Calculated properties

[CCSD(T)//ωB97X-D3(BJ)] electron-induced dipolar dissociation of gaseous HfOI into O⁻ and HfI⁺ (remark: not checked against measurements): thermodynamic threshold energy at 0 K = 13.09 eV
[RPBE//r2SCAN+rVV10] amorphous InGaZnO4 with 6.9 OH groups per square nanometer, reaction O-SiH2I* + H2O → O-SiH2(OH)* + HI (co-reactant's ligand exchange; following O-H* + SiH2I2 → O-SiH2I* + HI; the grafted Si is bonded to one O of the surface), 1.16 nm² slab cell (remark: r2SCAN+rVV10 missed its lab check on barriers; a higher saddle may lie on the way; a lower path may exist; one patch of a glass that a learned potential made): Ea (relative to an intermediate) = 0.63 eV, apparent barrier referenced to separated reactants = 0.39 eV, reverse barrier height with respect to an intermediate = 1.25 eV, energetic span of the reaction path, desorption included (largest rise from any state to a later one) = 1.07 eV
[B2GP-PLYP-D3(BJ)//ωB97X-D3(BJ)] electron-induced dipolar dissociation of gaseous IrH(CO)2 into H⁻ and Ir(CO)2⁺ (remark: not checked against measurements; a ground state's spin is unsure): thermodynamic threshold energy at 0 K = 10.78 eV
[r2SCAN-D4//ωB97X-D3(BJ)] gas-phase dissociation Zr(NH2)(NMe2)2 → Zr(NH2)(NMe2) + NMe2 (remark: not checked against measurements; a ground state's spin is unsure): bond dissociation energy at 0 K = 3.83 eV
[ωB97M-V//r2SCAN+rVV10 with a CCSD(T) cluster correction] α-cristobalite SiO2(101) surface with a single-silanol density of 4.9 nm⁻², reaction O-SiH(NMe2)2* + NH3 → O-SiH(NH2)(NMe2)* + HNMe2 (co-reactant's ligand exchange; following O-H* + SiH(NMe2)3 → O-SiH(NMe2)2* + HNMe2; the grafted Si is bonded to one O of the surface), 1.63 nm² slab cell (remark: not checked against measurements): E_ads of the unreacted molecule (negative = bound) = -0.66 eV, ΔE_rxn from the separated reactants to the separated products = 0.23 eV, reaction energy excluding product desorption (separated reactants to adsorbed products) = -0.52 eV, product desorption energy = 0.75 eV
[r2SCAN+rVV10] O2 on clean InP(110), adsorbed without dissociation, 0.68/nm² (remark: a bond of the surface opens): Bader charge on the adsorbate (net, positive for electron loss) = -1.58 e, VL shift upon adsorption = 0.08 eV, modulus of the adsorbate's Hirshfeld-projected spin magnetic moment = 0.00 Bohr magnetons
[ωB97M-V//ωB97X-D3(BJ)] gas-phase dissociation C2HF5⁻ (much stretched) → CHF2CF2⁻ + F, parent molecule: pentafluoroethane (remark: not checked against measurements; the ion is at best metastable): fragmentation energy at 0 K = 2.92 eV
[r2SCAN] AlN in the NaCl (B1) structure containing 16.7% beryllium and 16.7% hafnium on the metal sites, 0 GPa, Al32Be8Hf8N48 quasirandom supercell, single configuration (remark: not checked against measurements): cell parameter a = 4.155 Å
[r2SCAN+rVV10] β-ZrF4 (-111) surface, reaction Zr(CO)2* + 4 F* → Zr vacancy + ZrF4(CO)2(g) at a top Zr atom (originally bonded to 6 F), lateral cell area of 1.80 nm² (remark: not checked against measurements; a state may be metastable): E_des(etch product) = 2.47 eV
[HSE06 ΔSCF] HfO2/SiO2/Si0.5Ge0.5(001) (channel strained to Si), Ge atom (bonded to 3 Si at 2.34 to 2.35 Å and 1 Ge at 2.39 Å; 2.0 Å into the Si0.5Ge0.5 from the Si0.5Ge0.5/SiO2 interface at the channel's upper face) in a stack (remark: atoms' shifts narrowly missed their lab check; one small model of the interface; the alloy is an ordered stand-in): Ge 2p binding energy shift relative to the average inside the Si0.5Ge0.5 layer = -0.25 eV
[r2SCAN on r2SCAN+rVV10 geometries] H-terminated Si0.5Ge0.5(100)-(2×1) (one H per dimer atom), O atom (in O2; bonded to O, and to Si of the surface; one of 2 alike) of reacted O2 (inserted into a surface Si-Si bond), at a coverage of 0.82/nm² (remark: one random arrangement of the alloy; other products may be lower): net Bader charge of the oxygen atom in the ground state = -0.84 e, peak-to-peak variation of the initial-state oxygen 1s shift among like atoms = 0.23 eV
[r2SCAN+rVV10] tetragonal (P42/nmc) ZrO2 with Tm on 18.8% of the cation sites and compensating vacancies on 4.69% of the O sites, stress-free, one quasi-random Zr26Tm6O61 cell (remark: not checked against measurements; nearer to cubic than to tetragonal): min(apc, bpc, cpc) = 5.131 Å, length of the middle pseudocubic axis = 5.132 Å, longest pseudocubic axis = 5.138 Å
[scalar-relativistic CCSD(T)] Mo–Te pair (neutral atoms, isolated), lowest-energy state found, with respect to the isolated atoms (remark: not checked against measurements): interatomic potential at 0.8 Å = 622.1 eV, interatomic potential at 0.9 Å = 392.8 eV, interatomic potential at 1 Å = 258.1 eV, interatomic potential at 1.1 Å = 172.2 eV, interatomic potential at 1.2 Å = 115.2 eV, interatomic potential at 1.3 Å = 77.33 eV
[r2SCAN+rVV10] wurtzite Al0.75Sc0.25N with Ga on 16.7% of the cation sites, (0001) film at -1% biaxial strain, one quasi-random Al28Sc12Ga8N48 cell, uniform polarization reversal through the layered hexagonal structure: volume per cation site (TS) = 20.43 Å³, c/a ratio at the saddle point = 1.446, calculated Eg (at the transition state) = 2.3 eV
[optB88-vdW//rev-vdW-DF2] the reaction Al(CH3)2* + CoCl2* → Al(CH3)2Cl* + CoCl* on Al/Co-terminated CoAl(110) (remark: this method puts whole depositions too far uphill; the program warned about an electronic state): surface reaction energy ΔE, each adsorbate in its own cell = -0.40 eV
[B2GP-PLYP-D3(BJ)//ωB97X-D3(BJ)] vapor-phase ion-pair formation reaction [NbF5]2 + e⁻ → [NbF5]⁺ + [NbF5]⁻ + e⁻ (remark: not checked against measurements): thermodynamic threshold energy at 0 K = 12.46 eV
[r2SCAN + Landauer transport] Σ3 (22-1)/(001)[1-10] asymmetric tilt grain boundary in fcc Cu (remark: this method missed its lab check): RA = 0.126 fΩ m², 1 − T̄ for electrons incident from the (22-1) grain (T̄ = mean transmission probability) = 13.6 %, 1 − T̄ for electrons incident from the (001) grain (T̄ = mean transmission probability) = 11.1 %, Landauer G/A = 0.9843 ×10¹⁵ S/m²
[transition-state theory on optB88-vdW//r2SCAN+rVV10] pristine W(110), Mo(CO)6 adsorbed on a full inhibitor layer of aniline (bound by aniline → C6H6N* + ½ H2; 2.0 per nm²), less one molecule per cell,, 1.48 nm² surface unit cell, gas-phase pressure of 10 Pa (remark: not checked against measurements; the adsorbed molecule has taken so much charge that it has all but reacted; with estimated vibrations): common logarithm of the fraction of sites occupied by the intact molecule at equilibrium at 250 °C, disregarding reactions = 0.0
[B3LYP-D4/C-PCM with no outer waters] [Hg(NH3)2(H2O)3]2+ cation in aqueous media, TBP geometry, singlet: Hg–NH3 bond length = 2.118 Å, shortest Hg–Ow bond distance = 2.684 Å, longest Hg–OH2 bond length = 2.720 Å
[PBE0-D3(BJ)//ωB97X-D3(BJ)] gas-phase dissociative ionization e⁻ + B(allyl)Me2 → BMe2 + allyl⁺ + 2 e⁻ (remark: not checked against measurements): thermodynamic threshold energy at 0 K = 11.74 eV
[r2SCAN-D4/SMD//B3LYP-D4] NH2O⁻-induced splitting of the Si–N bond of the water-solvated silicon nitride cluster Si(NHSiH3)2F-NHSiH3, microsolvated by 3 extra waters, 1 mol/L etchant, associative route (remark: this method missed its lab check): ΔG of the reactant complex vs. separated reactants (25 °C) = 10.6 kJ mol⁻¹, relative Gibbs energy of intermediate 1 (adduct, 25 °C, separated reactants = 0) = -23.2 kJ mol⁻¹, Gibbs free energy change from the separated reactants to the second intermediate, an adduct, at 25 °C = 18.6 kJ mol⁻¹, G(TS3, Si-N breaking) − ΣG(isolated reactants) at 25 °C = 33.4 kJ mol⁻¹, Gibbs free energy change from the separated reactants to the product complex at 25 °C = -52.7 kJ mol⁻¹
[ωB97M-V//ωB97X-D3(BJ)] gaseous C6H5F, name: fluorobenzene: carbon 2p content of the orbital vacated by vertical electron removal = 89 %, fluorine 2p content of the orbital vacated by vertical electron removal = 9 %, rms radius of the orbital vacated by ionization without geometry relaxation = 1.8 Å
[r2SCAN] a-In-Ga-O (cation ratio In:Ga = 1:2), O atom (bonded to 1 In and 2 Ga at 1.87 to 2.16 Å), melt-quench model no. 1, without defects (remark: such values missed their lab check; a learned potential made the glass): ¹⁷O quadrupole coupling C_Q (eQV_zz/h) = 2.90 MHz, EFG asymmetry parameter η = 0.50
[ωB97M-V//ωB97X-D3(BJ)] electron-induced dipolar dissociation of gaseous C2H5 into H⁻ and C2H4⁺, parent molecule: ethyl radical (remark: not checked against measurements): thermodynamic threshold energy at 0 K = 11.01 eV